Simulation summary

* YSc2In3Se6 [C2/m], holes: r2SCAN with spin–orbit coupling (remark: The undoped crystal's own electrons and holes change the coefficient by 10 μV/K or more up to 10¹⁸ per cm³ at 600 K and up to 10¹⁹ at 900 K, and the second set's often at heavier doping and lower temperature too. Those values hang on the gap, and on giving electrons and holes the same relaxation time. r2SCAN usually makes a gap too narrow) 600 K Seebeck coefficient when doped to 1e+18 carriers per cubic centimeter 312 uV/K, 600 K Seebeck coefficient when doped to 1e+19 carriers per cubic centimeter 217 uV/K, 600 K Seebeck coefficient when doped to 1e+20 carriers per cubic centimeter 76 uV/K
* AgAsTeO6 [#163], conduction electrons: r2SCAN with spin–orbit coupling (remark: The undoped crystal's own electrons and holes change the coefficient by 10 μV/K or more up to 10¹⁸ per cm³ at 900 K, and the second set's often at heavier doping and lower temperature too. Those values hang on the gap, and on giving electrons and holes the same relaxation time. r2SCAN usually makes a gap too narrow. HSE06 gives these bands a gap of 2.06 eV) 600 K Seebeck coefficient when doped to 1e+18 carriers per cubic centimeter -452 uV/K, 600 K Seebeck coefficient when doped to 1e+19 carriers per cubic centimeter -260 uV/K, 600 K Seebeck coefficient when doped to 1e+20 carriers per cubic centimeter -98 uV/K